Calculated properties

CsO10Pb2Ta3 (space group No. 38); DD-r2SCANH with spin-orbit coupling; lowest direct band-to-band transition energy minus band gap in DD-r2SCANH 0.72 eV
Mg2O4Ti (space group No. 62); DD-r2SCANH; lowest direct band-to-band transition energy minus band gap in DD-r2SCANH 0.11 eV
MgNa2S4Ti (space group No. 82); DD-r2SCANH; lowest direct band-to-band transition energy minus band gap in DD-r2SCANH 0.25 eV
BaClHO (space group No. 186); DD-r2SCANH with spin-orbit coupling; lowest direct band-to-band transition energy minus band gap in DD-r2SCANH 0.22 eV
Cs2S2O3·H2O (space group No. 12); DD-r2SCANH with spin-orbit coupling; lowest direct band-to-band transition energy minus band gap in DD-r2SCANH 0.05 eV
rock-salt ClTl (space group No. 225); DD-r2SCANH with spin-orbit coupling; lowest direct band-to-band transition energy minus band gap in DD-r2SCANH 0.00 eV
Pb2ZrTiO6 (space group I4mm); DD-r2SCANH with spin-orbit coupling; lowest direct band-to-band transition energy minus band gap in DD-r2SCANH 0.45 eV
BaPb4S5 (space group No. 87); DD-r2SCANH with spin-orbit coupling; lowest direct band-to-band transition energy minus band gap in DD-r2SCANH 0.02 eV
CsLiMoO4 (space group R3); DD-r2SCANH with spin-orbit coupling; lowest direct band-to-band transition energy minus band gap in DD-r2SCANH 0.07 eV
AlGaSe4Zn (space group No. 82); DD-r2SCANH with spin-orbit coupling; lowest direct band-to-band transition energy minus band gap in DD-r2SCANH 0.00 eV
AgP2 (space group P21/c); DD-r2SCANH with spin-orbit coupling; lowest direct band-to-band transition energy minus band gap in DD-r2SCANH 0.06 eV
CsF6Sb (space group No. 148); DD-r2SCANH with spin-orbit coupling; lowest direct band-to-band transition energy minus band gap in DD-r2SCANH 0.16 eV